{"compound": "α-cristobalite GaPO4", "system": "(101)-oriented surface", "method": "r2SCAN", "remark": "perhaps lowered by a distortion", "surface formation energy [J/m2]": 0.9}
{"compound": "Cu3SbSe4", "space_group": "I-42m", "system": "(102) surface", "method": "r2SCAN", "surface formation energy [J/m2]": 0.3}